The (110) surface of MgHfZrPd (space group P4mm) (6.9 Å film) was studied in HSE06, where its E_vac − E_F equals 3.72 eV. Within HSE06, TaMn2Si(110) (space group Fm-3m) (6.2 Å slab) (remark: doubtful) is found to have an E_vac − E_F of 4.57 eV.